First-principles data

the Ca-Au-Ga compound CaAuGa6 (P4/mmm, #123) (pressure: 20 GPa) was studied in DFT-PBEsol, where its density of states within about 0.2 eV of the Fermi level equals 0.133 states/eV per atom.
Within DFT-PBEsol, the zirconium tantalum niobium germanide Zr2TaNbGe2 (Immm, #71) (under biaxial strain of +2.4% in the (001) plane) (remark: doubtful: the average over energy may be far from the value at the Fermi level itself, and can even change the other way) is found to have a density of states within about 0.2 eV of the Fermi level of 0.512 states/eV per atom.
Within DFT-PBEsol, the titanium selenide TiSe (P-6m2, #187) (in the unit cell of ZrSe) is found to have a density of states within about 0.2 eV of the Fermi level of 0.307 states/eV per atom, a mean Fermi velocity of 1.902 10⁵ m/s, a shear modulus (Hill average) of 55.83 GPa, a Young's modulus (Hill average) of 125.8 GPa, an elastic constant C11 of 113.3 GPa and an elastic constant C12 of 20.52 GPa.
Within HSE12s, S3TeTi2 (P3m1, #156) (pressure: 4 GPa) is found to have a density of states within about 0.2 eV of the Fermi level of 0.241 states/eV per atom.
RhCu5 (R32) was studied in r²SCAN+rVV10, where its density of states within about 0.2 eV of the Fermi level equals 0.429 states/eV per atom.
Within DFT (LDA), the Hf-Ni-Rh compound Hf2NiRh (P4/mmm, #123) is found to have a density of states within about 0.2 eV of the Fermi level of 0.919 states/eV per atom.
Within DFT (r2SCAN), the cobalt nitride Co6N (P-31m, #162) (ferromagnetic) is found to have a density of states within about 0.2 eV of the Fermi level of 0.805 states/eV per atom, a spin polarisation near the Fermi level of -54.52 % and a largest spin moment on one atom of 1.852 μB.
the Ca-Au-Mg compound Ca5Au4Mg (P4/mmm, #123) (under uniaxial strain of +2.4% in the [001] direction, other dimensions fixed) was studied in DFT-PBEsol, where its density of states within about 0.2 eV of the Fermi level equals 0.692 states/eV per atom, its energy relative to the unstrained cell equals 2.169 meV/atom and its uniaxial stress, positive in tension equals 1.195 GPa.
Ta5Nb4 (I4/mmm) was studied in v2-sregTM, where its density of states within about 0.2 eV of the Fermi level equals 1.393 states/eV per atom.
the silver cerium nitride Ag2CeN2 (P-3m1, #164) (under biaxial strain of +1.2% in the (0001) plane) was studied in r²SCAN-L, where its density of states within about 0.2 eV of the Fermi level equals 0.132 states/eV per atom, its energy relative to the unstrained cell equals 1.871 meV/atom and its mean in-plane stress, positive in tension equals 2.057 GPa.
the Ti-Ni-Au compound Ti4NiAu3 (P4/mmm, #123) was studied in v2-sregTM, where its density of states within about 0.2 eV of the Fermi level equals 1.305 states/eV per atom.
B2 AlIr (under biaxial strain of +0.75% in the (111) plane) was studied in optB88-vdW (remark: doubtful), where its density of states within about 0.2 eV of the Fermi level equals 0.402 states/eV per atom and its mean Fermi velocity equals 3.653 10⁵ m/s.